Calculated properties

- Sr4V3O10 [I4/mmm]: r²SCAN contrast of the reflectance between polarisations at 633 nm 3 points, redness a* less yellowness b* 13.8
- Y2ScS3 [P-3m1]: r²SCAN contrast of the reflectance between polarisations at 633 nm 2 points
- YCo2Ge2 [I4/mmm], wavelength: 633, thickness: 10: PBEsol contrast of the reflectance between polarisations at 633 nm 21 points, mean absorption of a small sphere in water from 400 to 700 nm 16.6 μm² per μm³, mean absorption of a small sphere in water from 700 to 1350 nm 7.7 μm² per μm³, mean ε2 of the transitions between bands from 800 to 2500 nm 30.6
- CdAl5O8 [F-43m]: r²SCAN contrast of the reflectance between polarisations at 633 nm 0 points, redness a* less yellowness b* 15.9
- NaBaNb2O6 [P4/mmm], wavelength: 633, thickness: 10: r²SCAN contrast of the reflectance between polarisations at 633 nm 0 points
- MgZr4N5 [I4/m]: r²SCAN contrast of the reflectance between polarisations at 633 nm 18 points, mean ε2 of the transitions between bands from 800 to 2500 nm 13.0, mean absorption of a small sphere in water from 700 to 1350 nm 3.7 μm² per μm³, mean absorption of a small sphere in water from 400 to 700 nm 45.0 μm² per μm³
- Ho3InN [Pm-3m]: r²SCAN contrast of the reflectance between polarisations at 633 nm 0 points, mean ε2 of the transitions between bands from 800 to 2500 nm 3.4, mean absorption of a small sphere in water from 700 to 1350 nm 1.75 μm² per μm³, mean absorption of a small sphere in water from 400 to 700 nm 14.0 μm² per μm³
- Li8In3 [R-3m]: r2SCAN+rVV10 contrast of the reflectance between polarisations at 633 nm 2 points, mean ε2 of the transitions between bands from 800 to 2500 nm 21.1, mean absorption of a small sphere in water from 700 to 1350 nm 2.3 μm² per μm³, mean absorption of a small sphere in water from 400 to 700 nm 36.7 μm² per μm³
- Nd2BiO2 [I4/mmm]: r²SCAN contrast of the reflectance between polarisations at 633 nm 50 points, mean ε2 of the transitions between bands from 800 to 2500 nm 1.1, mean absorption of a small sphere in water from 700 to 1350 nm 15.0 μm² per μm³, mean absorption of a small sphere in water from 400 to 700 nm 17.4 μm² per μm³
- Co2FeAl [Fm-3m]: r²SCAN contrast of the reflectance between polarisations at 633 nm 0 points, mean ε2 of the transitions between bands from 800 to 2500 nm 3.6, mean absorption of a small sphere in water from 700 to 1350 nm 6.7 μm² per μm³, mean absorption of a small sphere in water from 400 to 700 nm 11.6 μm² per μm³
- Y4Bi3Te [I4/mmm]: r²SCAN contrast of the reflectance between polarisations at 633 nm 1 points
- Zr7N8 [P-1]: r²SCAN contrast of the reflectance between polarisations at 633 nm 10 points, mean ε2 of the transitions between bands from 800 to 2500 nm 20.3, mean absorption of a small sphere in water from 700 to 1350 nm 6.9 μm² per μm³, mean absorption of a small sphere in water from 400 to 700 nm 32.9 μm² per μm³
- NiSbO4 [Cmmm]: r²SCAN contrast of the reflectance between polarisations at 633 nm 19 points, mean ε2 of the transitions between bands from 800 to 2500 nm 4.8, mean absorption of a small sphere in water from 700 to 1350 nm 15.5 μm² per μm³, mean absorption of a small sphere in water from 400 to 700 nm 10.8 μm² per μm³
- NbS [P-6m2], wavelength: 633, thickness: 10: PBEsol contrast of the reflectance between polarisations at 633 nm 5 points, mean absorption of a small sphere in water from 400 to 700 nm 11.2 μm² per μm³, mean absorption of a small sphere in water from 700 to 1350 nm 9.2 μm² per μm³, mean ε2 of the transitions between bands from 800 to 2500 nm 23.1
- Sc5Ti3N8 [R-3m]: r²SCAN contrast of the reflectance between polarisations at 633 nm 7 points, redness a* less yellowness b* -4.6
- ZnAl5O8 [F-43m]: r²SCAN contrast of the reflectance between polarisations at 633 nm 0 points, redness a* less yellowness b* 38.4